Computed values

Crystal, Case, Method, Remark, ¹⁷O quadrupolar coupling constant C_Q [MHz], EFG asymmetry parameter η
InGaZnO4 quenched into the amorphous state at 3 K ps⁻¹, "O atom (bonded to 2 In and 2 Ga; 3.95 Å from the defect) at interstitial H (charge +1; as a hydroxyl; nearest metals Ga at 2.5 Å, Ga at 2.5 Å, In at 2.7 Å, In at 2.7 Å and In at 3.0 Å)", r²SCAN, such values missed their lab check; a learned potential made the glass, 3.95, 0.84